First-principles data

Crystal; Space group; Case; Method; Remark; Surface energy [J/m2]
triclinic Ni2Cu13; P-1, no. 2; (100)-oriented surface, 8.1 Å thick; HISS; doubtful: it includes the strain energy of another functional's geometry; 1.68
YCoSi; P4/nmm; (100) surface, 3.9 Å film; HSE06; doubtful: it includes the strain energy of another functional's geometry; 1.89
monoclinic Y3Sc2; C2/c, no. 15; (001)-oriented surface, 4.1 Å thick; LDA; doubtful: it includes the strain energy of another functional's geometry; 1.38
trigonal SrAu2AgZn2; P-3m1, no. 164; (11-20)-oriented surface, 6.7 Å thick; r2SCAN; -; 0.88
monoclinic MgMnBi2S4Br2; C2/m, no. 12; (010)-oriented surface, 7.8 Å thick; r²SCAN+rVV10; "not the ground state; doubtful: it includes the strain energy of another functional's geometry"; 0.56
Y3PdAg2; P4/mmm; (110) surface, 5.0 Å film; optB86b-vdW; doubtful: it includes the strain energy of another functional's geometry; 1.16
hexagonal IrPd5; P-6m2, no. 187; (11-20)-oriented surface, 6.8 Å thick; r²SCAN+SOC; doubtful: it includes the strain energy of another functional's geometry; 1.86
hexagonal TaMoSi; P-62m, no. 189; (10-10)-oriented surface, 17.9 Å thick; r²SCAN+SOC; doubtful: it includes the strain energy of another functional's geometry; 2.90
rhombohedral Cu6Al; R-3m, no. 166; (0001)-oriented surface, 14.3 Å thick; PBEsol; -; 1.68
tetragonal PdCuAsO; P4/nmm, no. 129; (100)-oriented surface, 7.8 Å thick; LDA; doubtful: it includes the strain energy of another functional's geometry; 0.98
tetragonal KCuFCl2; I4/mcm, no. 140; (100)-oriented surface, 7.0 Å thick; SevenNet-l3i5 (machine-learned potential); -; 0.12
tetragonal MgLu2Ge2; P4/mbm, no. 127; (100)-oriented surface, 14.1 Å thick; r²SCAN+SOC; doubtful: it includes the strain energy of another functional's geometry; 1.52